Simulation summary

Task: estimate the r²SCAN result for LiTaO₃ (lithium tantalate) (R3c, No. 161) (LiNbO₃ prototype, [0001] compression, all other stresses zero).
Answer: length of the most stretched Ta–O bond at 0% compressive strain 2.068 Å, length of the most stretched Ta–O bond at 0.8% compressive strain 2.062 Å, length of the most stretched Ta–O bond at 2% compressive strain 2.055 Å, length of the most stretched Ta–O bond at 4% compressive strain 2.043 Å, length of the most stretched Ta–O bond at 6% compressive strain 2.033 Å and length of the most stretched Ta–O bond at 8% compressive strain 2.026 Å